DFT results

[DFT-r2SCAN] Al11Be2Ag11Te24 (C2, monoclinic), (20-1) surface plane: surface energy = 0.33 J m⁻²
[DFT-r2SCAN] NiCo5TaHf (Immm, orthorhombic): net magnetization = 0.46 μB/atom
[rev-vdW-DF2] HgZn7Sb16F64 (C2/m): E_f = -2.34 eV per atom
[DFT-HSE06] ZnYCaSbO6 (Pc, monoclinic): calculated direct band gap = 4.68 eV, calculated fundamental gap including spin–orbit effects = 4.68 eV
[DFT-r2SCAN] CoFeWTaGeSi (P1, triclinic): E_f = -0.28 eV per atom
[DFT-r2SCAN] BiGa4AgRh2Ni3 (P4/nmm, tetragonal): E_f = -0.37 eV per atom
[DFT-HSE06] Be2CdCaF8 (I-4, tetragonal): calculated direct band gap = 8.09 eV
[band alignment (HSE06, as a correction to r2SCAN)] pyrochlore calcium pyrotantalate, (211) surface plane, against: GaAs (remark: a learned potential puts a cut that couldn't be used 0.17 J/m² lower): E_CBM − E_CBM(GaAs) at the HSE06 level = 2.01 eV, HSE06 hole injection barrier from GaAs = 0.42 eV, limiting band-offset barrier for carriers from GaAs at the most stable face (HSE06) = 0.42 eV
[r2SCAN+rVV10] Mg2SI2 (P-3c1), (10-10) surface (remark: perhaps lowered by a distortion): surface energy = 0.25 J m⁻²
[RPBE] Zr2Hf2N5H (C2, monoclinic), (30-1) surface plane: energy of nitrogen adsorption with the revised Perdew–Burke–Ernzerhof (RPBE) functional = 0.68 eV
[DFT-r2SCAN] La4AlN3 (I4mm): E_f = -1.24 eV per atom
[DFT-HSE06] Rb2ScInO4 (P-3m1): net magnetization = 0.00 μB/atom